DFT results

| Compound | Space group | Case | Functional | Remark | Result |
|---|---|---|---|---|---|
| Bi2 S3 Sb2 Te3 | - | Pb incorporated on the Bi sublattice (PbBi) in a sheet, 1 out of 4 | HSE12 | doubtful | conduction band minimum below the vacuum level 5.44 eV |
| TaW4Mo | P-3m1 | - | PET-OMAD-S (machine-learned potential) | without LO-TO splitting | highest optical phonon frequency at Γ 235 1/cm |
| Cd4 S3 Te1 | Cm, no. 8 | - | DFT (r2SCAN) | - | volume per atom 27.7 Å^3/atom |
| Se5 Sr4 Y1 | I4/m, no. 87 | S incorporated on the Se sublattice (SSe) (next to 4 Sr and 2 Y), 1 out of 15 | MS-PBEl | - | DOS near EF (about ±0.4 eV) 0.264 states/eV per atom |
| As3 Sb1 Y4 | Cmmm, no. 65 | neutral As vacancy (VAs) (site 1 of 2), calculated in a cell of 32 atoms | DFT (r2SCAN) | - | average nearest-neighbor outward relaxation at the defect site 0.043 Å; largest atomic shift in the host crystal 0.046 Å |
| Al8 Cu4 Yb1 | Immm, no. 71 | neutral Yb on the Cu site (YbCu), calculated in a cell of 26 atoms | hybrid DFT (HSE06) | - | DOS near EF (about ±0.4 eV) 0.263 states/eV per atom |
| Au2 Hf1 Zn1 | Fm-3m, no. 225 | - | OFR2 | - | DOS near EF (about ±0.2 eV) 0.416 states/eV per atom; average band velocity magnitude at EF 7.298 10⁵ m/s |
| Cd3 S1 Te5 Zn3 | P1, no. 1 | neutral Cd vacancy (VCd) (site 1 of 3), 24-atom simulation cell, with respect to the elemental phases | DFT (PBEsol) | - | energy of formation 2.27 eV |